First-principles data

When MnFePtPd [Imm2] is calculated with r2SCAN meta-GGA, the average volume per atom is 14.4 Å3/atom.